DFT results

Calculations on a superlattice built from repeated rutile TiO2/GeO2 (101) bilayers (2/2 cation-layer stacking, stress-free) with LDA (remark: not checked against measurements) yield an E_form from 0.5 rutile-type TiO2 + 0.5 rutile-type GeO2 of 60.1 meV per formula unit.